Calculated properties

Ge3N4 [I-43d], Sn substituting for Ge (Sn_Ge), 1 out of 12
functional: SCAN
remark: doubtful: it includes the strain energy of another functional's geometry
ΔE_sub: 0.95 eV

ordered MgS0.5Se0.5 [I-4m2], P substituting for S (P_S), 1 out of 8
functional: PBE
ΔE_sub: 3.26 eV

In5AlAs6 [P1], Mg substituting for In (site 2 of 5), 1 in 20
functional: r2SCAN+rVV10
remark: doubtful: it includes the strain energy of another functional's geometry
ΔE_sub: 0.07 eV

HfSiC2 [P63mc], Sb substituting for Si (Sb_Si), (0001) biaxial strain ε∥ = +0.8% (ordered-cell indexing), 1 of 8 sublattice sites
functional: PET-OMAD-S (machine-learned potential)
ΔE_sub: 1.50 eV

C14 HfAl2 [P63/mmc], Sc substituting for Hf (Sc_Hf), 1 out of 12
functional: PBE
remark: doubtful: it includes the strain energy of another functional's geometry
ΔE_sub: 0.06 eV

SiCO4 [C2221], Al substituting for C (Al_C), 1 out of 4
functional: PBEsol
ΔE_sub: -2.96 eV

TiSiC2 [R3m], Sb substituting for Si (Sb_Si), (0001) biaxial strain ε∥ = -1% (ordered-cell indexing), 1 of 16 sublattice sites
functional: PET-OMat-S (machine-learned potential)
ΔE_sub: 2.07 eV

YNi2Si2 [I4/mmm], In substituting for Si (In_Si), 1 out of 10
functional: MS2
remark: doubtful: it includes the strain energy of another functional's geometry
ΔE_sub: 1.43 eV

W2B [I4/mcm], Ti substituting for W, under -2% of biaxial strain in the (001) plane, 1 in 16
functional: PBE
ΔE_sub: -1.11 eV

hexagonal WSi2 [P6222], Mn substituting for W, 1 in 9
functional: r2SCAN
ΔE_sub: 0.65 eV

TaWS2Se2 [P3m1], P substituting for S (P_S) (next to 3 W), 1 out of 8
functional: LDA
remark: doubtful: it includes the strain energy of another functional's geometry
ΔE_sub: 1.85 eV

C15 TaV2, Ti substituting for Ta (Ti_Ta), 1 out of 8
functional: PBE
remark: doubtful: it includes the strain energy of another functional's geometry
ΔE_sub: 0.64 eV

HfTiSi2 [Pmc21], Ag substituting for Ti, 1 in 8
functional: MACE-MPA-0 (machine-learned potential)
ΔE_sub: 2.73 eV

Hf2N2S [P63/mmc], As substituting for S, 1 in 6
functional: PBEsol
ΔE_sub: 2.83 eV

CeOs4P12 [Im-3], Si substituting for P (Si_P), 1 out of 24
functional: PBE
remark: doubtful: it includes the strain energy of another functional's geometry
ΔE_sub: 1.25 eV

RuNiAl4 [R-3m], Pd substituting for Ru (Pd_Ru), 1 out of 4
functional: PBEsol
ΔE_sub: -1.12 eV

SnGeSb2Te5 [Cm], As substituting for Te (As_Te) (site 2 of 5), 1 out of 20
functional: r2SCAN+rVV10
remark: doubtful: it includes the strain energy of another functional's geometry
ΔE_sub: 0.92 eV

BeCo [Pm-3m], Al substituting for Be, 1 in 16
functional: r2SCAN
ΔE_sub: -0.47 eV

PtGa [P213], Cd substituting for Ga (Cd_Ga), 1 out of 16
functional: r2SCAN
remark: doubtful: it includes the strain energy of another functional's geometry
ΔE_sub: 1.02 eV

galena (PbS), In substituting for Pb (In_Pb), 1 out of 16
functional: LAK
remark: doubtful: it includes the strain energy of another functional's geometry
ΔE_sub: 0.72 eV

InGa3Al2N6 [P-4m2], Pb substituting for In (Pb_In), 1 out of 4
functional: PW91
remark: doubtful: it includes the strain energy of another functional's geometry
ΔE_sub: 2.29 eV

Sc3InN4 [I4/mmm], Al substituting for In, 1 in 4
functional: LDA
remark: doubtful: it includes the strain energy of another functional's geometry
ΔE_sub: -2.81 eV

cubic ReO3 [Pm-3m], Ta substituting for Re, 1 in 8
functional: PBE
remark: doubtful
ΔE_sub: -3.75 eV

bcc Nb, substitutional Sn (Sn_Nb), 1 out of 32
functional: PET-MAD-S 1.6 (machine-learned potential)
ΔE_sub: -0.72 eV